DFT results

Q: What does DFT (PBEsol) give for praseodymium trihydride [C2/m]?
A: The bulk modulus is 84 GPa.

Q: What does DFT (r2SCAN) give for Nb$_8$Ru$_2$Ba$_4$K$_5$O$_{30}$ [P4/m] (remark: the magnetic order is undecided)?
A: The net magnetic moment is 0.06 μB/atom.